Calculated properties

Q: What does HSE give for the (001) surface of Ca₈Y in I4/mmm, #139 (10.9 Å film) (remark: doubtful)?
A: The density of states within about 0.2 eV of the Fermi energy is 0.874 states/eV per atom.